compound, system, functional, remark, result
gas-phase DEA pathway of Ir(SiH₃)(CO)₄ with Ir(CO)₄⁻ as the ionic fragment and SiH₃ as the neutral fragment, -, PBE0-D3(BJ)//ωB97X-D3(BJ), not checked against measurements, 0 K thermochemical threshold energy -0.09 eV
the gas-phase dissociative electron attachment e⁻ + WO2(NH2) → WO2⁻ + NH2, -, PBE0-D3(BJ)//ωB97X-D3(BJ), not checked against measurements, 0 K thermochemical threshold energy 2.56 eV
gaseous TiCl3(NEtMe), name: trichloro(ethylmethylamido)titanium, ωB97M-V//ωB97X-D3(BJ), not checked against measurements; the ion is at best metastable, first adiabatic ionization energy 8.65 eV
gas-phase reaction TaCl4 → TaCl3 + Cl, -, ωB97M(2)//PBE0-D3(BJ), a ground state's spin is unsure, bond dissociation enthalpy at 298 K 419.8 kJ/mol